Formula  System  Functional  Remark  Stable charge state q at EF = EV (Si0.75Ge0.25) [e]  Equilibrium charge state with EF at the conduction band edge of Si0.75Ge0.25 [e]
a Si vacancy near the interface of SiO2 on Si0.75Ge0.25(110) strained to Si  0.8 Å into the Si0.75Ge0.25 from interface 1, at a site bonded to 1 O + 3 Si  HISS  one site in one model; shallow levels aren't counted; includes a wider rearrangement of the stack; a charge may be bound only by the small cell  1  -1